First-principles data

1. Mg3Cd2ZnTe6 in P-4m2: DFT-r2SCAN hole mass (harmonic mean over directions) 0.343 m_e
2. ordered WSe1.25Te0.75 in P3m1, ε_biax = -1% in the (0001) plane: DFT (LDA) volume 20.8 Å³/atom
3. arsenic dioxide in C2/c: GLLB-SC calculated band gap 3.53 eV
4. nickel titanium trioxide in R-3, ordered R-3 structure with 62% unlike-atom pairs: mTASK (remark: not the ground state) net magnetic moment 0.40 μB/atom
5. Bi5Ga in C2/c, at a pressure of 6 GPa: SOGGA reflectance at 589 nm 78.66 %, refractive index at 589 nm 2.358, extinction coefficient at 589 nm 5.738, refractive index at 193 nm 0.344, extinction coefficient at 193 nm 2.237
6. Zr2MnIr2RhAl2 in P-4m2: DFT-HSE06 lowest optical phonon at the zone centre (negative if imaginary) 119.5 cm⁻¹
7. C10H5F5Fe in P2_1/m: SOGGA11-X calculated band gap 7.05 eV
8. VCrPt6 in P4/mmm, +0.75% biaxial strain in the (001) plane: DFT-r2SCAN net magnetic moment 0.53 μB/atom
9. tetragonal rutile tin(IV) oxide, ε_biax = +1.5% in the (100) plane: DFT-PBEsol hole mass (harmonic mean over directions) 1.622 m_e, energy relative to the unstrained cell 4.360 meV/atom, mean in-plane stress, positive in tension 3.809 GPa
10. Sn2NiF6 in P-3, spins alternating (10-11) planes: rVV10 largest spin moment on one atom 1.674 μB, energy relative to the ferromagnetic start 0.02 meV per Ni atom
11. Ca3MgO16W4 in C2: MACE-MPA-0 (machine-learned potential) bulk modulus 94 GPa
12. C2CsCu in P4_2/mmc: DFT-HSE06 calculated smallest direct gap 3.005 eV
13. Mo2NbS8Sn in Amm2, uniaxial [001] strain of -2.4%: HSE06+D3(BJ) volume 18.1 Å³/atom
14. V2CrCu in P4/mmm: DFT-PBEsol lowest optical phonon at the zone centre (negative if imaginary) 140.9 cm⁻¹
15. AlCo2CuGaTi in Amm2: DFT-r2SCAN reflectance at 589 nm 49.76 %, refractive index at 589 nm 4.028, extinction coefficient at 589 nm 2.606, refractive index at 193 nm 1.564, extinction coefficient at 193 nm 2.375
16. FeO6OsSr in P-31m: DFT-r2SCAN (remark: not the ground state) density of states within about 0.4 eV of the Fermi level 0.416 states/eV per atom, spin polarisation near the Fermi level -28.46 %, largest spin moment on one atom 2.396 μB
17. C2Ge2NbSi3 in P-4m2: DFT-r2SCAN (remark: doubtful) density of states within about 0.2 eV of the Fermi level 0.339 states/eV per atom
18. ordered Sr3Al0.5Ga0.5O in P4/mmm, ordered P4/mmm structure with 33% unlike-atom pairs: DFT-PBEsol density 4.123 g/cm³, mean distance to the nearest neighbour 2.750 Å
19. Eu2FH3 in P-3m1: DFT-r2SCAN formation energy -1.48 eV/atom
20. NbNi7 in P-6m2: PET-OMat-S (machine-learned potential) formation energy -0.10 eV/atom
21. ErMnO3 in P63cm: PBE+U formation energy -3.09 eV/atom
22. Ga4N2PSb in Amm2: DFT-r2SCAN formation energy -0.08 eV/atom
23. Ca2Ge3InIr4 in P-4m2: r2SCAN+SOC (remark: doubtful: it includes the strain energy of another functional's geometry) formation energy -0.60 eV/atom
24. Fe4MnPt in Cmmm: PET-OMat-S (machine-learned potential) formation energy -0.05 eV/atom